Computed values

[B2GP-PLYP-D3(BJ)//ωB97X-D3(BJ)] dissociation of an isolated IrHCl molecule into IrH and Cl⁻ upon capture of a free electron (remark: not checked against measurements): thermochemical threshold energy at 0 K = -0.18 eV
[r²SCAN-D4//ωB97X-D3(BJ)] dissociative electron attachment to gas-phase Sn(SH)₂ forming SH⁻ and Sn(SH) (remark: not checked against measurements): thermochemical threshold energy at 0 K = 0.88 eV
[ωB97X-D3(BJ)] gaseous PCl, name: phosphorus monochloride: zero-point energy = 0.035 eV, harmonic wavenumber = 571 cm-1
[HSE06//r²SCAN+rVV10] β-Si₃N₄(0001) surface with initial F and NH coverages of 6.0 and 6.0 nm⁻², respectively, after uptake of 1.3 HF per nm², reaction HF(g) → HF(surface, split or whole), A = 1.50 nm² per surface cell (remark: not checked against measurements; a rebuilt layer, which a real surface needn't reach): mean reaction energy (from zero up to this coverage) = -0.77 eV, mean reaction energy (from 0.7 per nm² up to this coverage) = -1.34 eV
[r²SCAN on HSE06 geometries] InGaZnO₄ (P2/m, no. 10), gallium–oxygen divacancy, Ga and Zn ordered in rows, charge 0, spin 1/2, on the O site with 2 Ga and 2 Zn at a mean 1.99 Å, about C1 symmetry, nucleus: Ga with 5 O at 1.88 to 2.12 Å, 3.86 Å from the atom with the most spin: quadrupole coupling eQVzz/h of ⁶⁹Ga = 13.0 MHz, net spin on the atom (in its Voronoi cell) = 0.001 electrons
[BEEF-vdW on rescaled rev-vdW-DF2 geometries] one hafnium atom incorporated on the silicon sublattice of CoSi at 0.6 Å below the Co/Si-terminated (100) face (remark: the same calculation in rev-vdW-DF2 missed its lab check on pure metals; the clean slab may be magnetic): substitution energy (Hf taken from solid Hf, Si returned to solid Si) = 0.30 eV
[a mean-field microkinetic model on RPBE//rev-vdW-DF2 (worse than guessing on published processes)] thermal (plasma-free) ALD of Mo on Mo(110), MoO₂F₂ + Al(CH₃)₃ chemistry, doses: 10 Pa for 2 s then 100 Pa for 10 s, with 5 s purges (remark: this model missed its lab check; saturation is unsure, as dense layers rebuild the surface; no growth of Mo, with solid C favoured; that may be false, as this functional puts deposition too far uphill): net Mo growth per cycle (100 °C) = 0.00 atoms/nm², net Mo growth per cycle (200 °C) = 0.00 atoms/nm²
[transition-state theory on r²SCAN+rVV10] Si(111) terminated with one H per outermost Si atom, etch step (*Si)2Si(OH)2 + HF(g) → (*Si)SiF(OH)2 + *SiH (HF breaking the Si-Si back bond; once the site has reacted with 1 H2O), A = 1.15 nm² per surface cell (remark: this method missed its lab check on barriers): log10 of the rate of crossing the barrier in s⁻¹ (from the gas at 1 Torr, per free site, 25 °C) = -13.1, log10 of the rate of crossing the barrier in s⁻¹ (from the gas at 1 Torr, per free site, 250 °C) = -6.5, log10 of the rate of crossing the barrier in s⁻¹ (from the gas at 1 Torr, per free site, 600 °C) = -2.8, log10 of the rate constant of crossing the barrier in s⁻¹ (from the adsorbed state, 25 °C) = -11.1, log10 of the rate constant of crossing the barrier in s⁻¹ (from the adsorbed state, 250 °C) = -1.0, log10 of the rate constant of crossing the barrier in s⁻¹ (from the adsorbed state, 600 °C) = 4.4